DFT results

HSE run on Rb3AgGe4 [Pmmn] finished: calculated band gap = 1.37 eV
HSE run on Li2ClF [P4/nmm] finished: calculated band gap = 7.99 eV
GW (G0W0 from r2SCAN) run on β-Li2SO4 [P21/c] finished: calculated band gap = 10.23 eV
HSE run on K5Pa3Se8 [R-3m] finished: calculated band gap = 0.32 eV
HSE run on SiI2Br [C2/m] finished: calculated band gap = 3.98 eV
HSE run on Tl2HfI6 [R-3] finished: calculated band gap = 2.91 eV
r²SCAN run on Li2Dy2ZrS6 [C2/m] (remark: 4f levels left out) finished: calculated band gap = 1.97 eV
HSE run on C17H10BrNO4 [P2_1] finished: calculated band gap = 3.50 eV
r2SCAN+rVV10 run on CdSb2Se4 [C2/m] finished: calculated band gap = 0.71 eV
HSE run on ScNiAs [P63mc] finished: calculated band gap = 0.00 eV
HSE run on SrMgSn2Cl8 [P2/m] finished: calculated band gap = 3.81 eV
r²SCAN run on EuMg3SiN4 [I4_1/a] finished: calculated band gap = 0.49 eV
r2SCAN+U run on Cs5Ce2F12 [C2/m] finished: calculated band gap = 0.00 eV
r²SCAN run on Na3Cr2PaSe6 [C2/m] finished: calculated band gap = 0.00 eV
HSE run on BaCuSiTe3 [Pc] finished: calculated band gap = 2.15 eV [experiment: BaCuSiTe3 (monoclinic): band gap = 1.65 eV]
HSE run on RbBeScO3 [P2_1/m] finished: calculated band gap = 5.79 eV
HSE run on DyYCu2O2Se2 [P4mm] (remark: 4f levels left out) finished: calculated band gap = 2.42 eV
HSE run on RaTe2O6 [Cmcm] finished: calculated band gap = 3.31 eV
r²SCAN run on MgZr4Zn3 [P4/mmm] finished: calculated band gap = 0.00 eV
HSE run on Ag2PbNiCl8 [P2/m] finished: calculated band gap = 0.00 eV
r²SCAN run on K3BiZn2O6 [C2/m] finished: calculated band gap = 1.82 eV
HSE run on SrCu(SeO4)2 [P-1] finished: calculated band gap = 4.19 eV
r2SCAN+rVV10 run on orthorhombic germanium(II) telluride finished: calculated band gap = 0.29 eV [experiment: GeTe (R3m): optical gap = 0.8 eV (crystalline, approximate absorption edge, probably Burstein-shifted above the true gap)]
r²SCAN run on PdVS2 [P-6m2] finished: calculated band gap = 0.00 eV